Calculated properties

ZrCuSn [#186], +1.5% biaxial strain in the (0001) plane, other dimensions held
functional: HSE
lowest ω_opt(Γ) (< 0 if imaginary): 81.54 cm-1